{"formula": "Si3GeSn2", "sg": "Imm2, no. 44", "case": "-1% uniaxial strain along [010]", "xc": "PBEsol", "volume [Å³ per atom]": 25}
{"formula": "ordered Hf0.5Ti0.5WSi2", "sg": "Pm, no. 6", "case": "+1% biaxial strain in the (001) plane, other dimensions held", "xc": "PBEsol", "mean distance to the nearest neighbour [Å]": 2.555, "shortest distance from Ti to its first shell of neighbours [Å]": 2.620, "longest distance from Ti to its first shell of neighbours [Å]": 2.724}